First-principles data

When CdFeIn4O8 (F-43m) is calculated with r2SCAN+U, the crystal density is 6.66 g/cm^3 and the ΔE vs. competing phases is 27 meV atom⁻¹.